formula	system	method	remark	¹⁷O C_Q [MHz]
low-density a-InGaZnO<sub>4</sub> model with ρ = 5.24 g·cm⁻³	O atom (bonded to 2 In and 1 Zn at 1.91 to 2.14 Å), defect-free, melt-quenched sample 6	LAK on r2SCAN geometries	such values missed their lab check; a learned potential made the glass	3.40